Task: estimate the PBE+D3(BJ) result for AlPd3Zr2Cl2 in #119.
Answer: mean atomic volume 19.9 Å³ per atom

Q: What does r2SCAN give for Ta2Nb3N5 in C2/m?
A: The mean atomic volume is 10.8 Å³ per atom.

Q: What does PET-OMat-S (machine-learned potential) give for CuAgRu in #44 (at 3 GPa)?
A: The mean atomic volume is 14.4 Å³ per atom.

Task: estimate the PBE result for MoTi4N5 in #166 (-1% biaxial strain in the (0001) plane).
Answer: mean atomic volume 9.6 Å³ per atom